Computed values

Formula	Space group	Case	Method	Remark	A<sub>iso</sub>(¹⁷⁷Hf) [MHz]	Axial part (A∥ − A<sub>iso</sub>)/2 of the ¹⁷⁷Hf hyperfine tensor [MHz]
HfO2	Pca21	Al on Hf's site next to a vacancy of O, charge 0, spin 1/2, on the O site with 4 Hf at a mean 2.18 Å, about C1 symmetry, nucleus: Hf with 6 O at 2.03 to 2.21 Å, with the most spin	r2SCAN on HSE06 geometries	hardly checked against measurements for such a metal; the electron may be partly the host's own; the orbital term is left out, and may be large; the isotropic part lacks core polarization	147	10.4